HISS gives Ba2CaRuO6(110) (Fm-3m) (5.9 Å film) (remark: not the ground state) a largest on-site spin moment of 1.172 μ_B. HSE03 gives ordered Hf2CSi0.5Ge0.5(11-20) (P-6m2) (6.5 Å film) a calculated band-gap energy of 0.00 eV. PET-OMat-S+D3(BJ) (machine-learned potential) predicts that Li2SiSe2S (Cmc21) has a V/N of 20.8 Å^3/atom. r²SCAN gives Al3C (R-3m) a DOS within ~0.4 eV of E_F of 0.227 states/eV per atom. r2SCAN+rVV10 gives La3CoBi (R-3m) a DOS within ~0.4 eV of E_F of 0.857 states/eV per atom. HSE12s+SOC predicts that Ti2RuAu(110) (P4/mmm) (6.4 Å film) (remark: doubtful: it includes the strain energy of another functional's geometry) has a surface energy σ of 1.87 J m⁻². HSE06 predicts that a lutetium substitutional on scandium (Lu_Sc) (14-fold site) in Sc2Pd (Fd-3m) (1 in 16) has a calculated gap between the highest occupied and lowest unoccupied levels of 0.000 eV. HSEsol predicts that ordered Cd0.5Hg0.5S(10-10) (R-3m) (5.9 Å film) has a calculated smallest valence-to-conduction band gap at the same k-point of 1.040 eV.